First-principles data

We ran DFT (r2SCAN) on V₃Mn₄Al (Pmmm, #47) (remark: metallic, and in good metals electrons carry most of the heat) and found that its bulk over shear modulus is 1.18, its longitudinal sound speed is 5.87 km/s, its transverse sound speed is 3.70 km/s, its mean sound speed is 4.07 km/s, its Debye temperature is 508 K and its minimum lattice thermal conductivity is 1.3 W/(m K). We ran r2SCAN+rVV10 on La₈SiBi₅ (I-4, #82) and found that its mean Bader charge (La) is 1.29 e, its mean Bader charge (Si) is -2.03 e and its mean Bader charge (Bi) is -1.66 e. When Ba2Ag4GaSn3 (P-4m2) is calculated with DFT (r2SCAN), the formation energy is -0.4 eV per atom. When CsNdS₂ (R-3m, #166) is calculated with r2SCAN+rVV10, the hole mass (in the ab plane) is 0.75 m_e and the hole mass (along c) is 3.9 m_e. We ran r2SCAN with spin–orbit coupling on PtS (P4₂/m, #84) and found that its r2SCAN gap with the coupling is 0.39 eV. Experimentally, PtS (P42/mmc) has a band gap of 0.64 eV (thermal gap). We ran r2SCAN+U on CaFe₃F₉ (P2₁/m, #11) and found that its electron density of states mass is 31 m_e, its effective density of conduction states at 300 K is 4.4e+21 per cm³, its distance to the next conduction band of its spin is 0.06 eV, its hole density of states mass is 23 m_e, its effective density of valence states at 300 K is 2.8e+21 per cm³ and its distance to the next valence band of its spin is 0.00 eV. We ran r2SCAN+U on Mn2Am3Sb3O14 (R-3m) and found that its calculated band gap is 0.6 eV. When Ca₄AuBi₂ (R-3m, #166) is calculated with r2SCAN+rVV10, the states at the Fermi level per eV per atom of its element (Ca 3d) is 0.58, the states at the Fermi level per eV per atom of its element (Au 5d) is 0.015, the states at the Fermi level per eV per atom of its element (Bi 6s) is 0.057 and the states at the Fermi level per eV per atom of its element (Bi 6p) is 0.059. We ran r2SCAN+rVV10 on RbLiPtBr₆ (P312, #149) and found that its mean Bader basin volume (Rb) is 29.3 Å³, its mean Bader basin volume (Li) is 3.7 Å³, its mean Bader basin volume (Pt) is 16.1 Å³ and its mean Bader basin volume (Br) is 36.6 Å³. We ran DFT (r2SCAN) on ScPt2Si3 (C2/m) and found that its mean Bader charge (Sc) is 1.64 e, its mean Bader charge (Pt) is -1.88 e and its mean Bader charge (Si) is 0.71 e. When TaCoAl (P-62m, #189) is calculated with DFT (r2SCAN), the quadrupole coupling size (Al) is 5.48 MHz and the highest NQR line (Al) is 1.64 MHz. We ran r2SCAN+rVV10 on Ho₇FeI₁₂ (R-3, #148) and found that its electron mass (in the ab plane) is 7.3 m_e and its electron mass (along c) is 2.4 m_e. When SrGe₂O₅ (P-1, #2) is calculated with GW (G0W0 from r2SCAN), the calculated band gap is 5.2 eV. When CaLa4Ag5 (P4/mmm) is calculated with DFT (r2SCAN), the mean Bader charge (Ca) is 1.34 e, the mean Bader charge (La) is 1.32 e and the mean Bader charge (Ag) is -1.32 e. When Tl₂BaSe₂ (R-3m, #166) is calculated with r2SCAN+rVV10, the formation energy is -1.2 eV per atom. When Zr₆PtAl₂ (P-62m, #189) is calculated with DFT (r2SCAN), the mean Bader basin volume (Zr) is 18.6 Å³, the mean Bader basin volume (Pt) is 27.6 Å³ and the mean Bader basin volume (Al) is 25.0 Å³.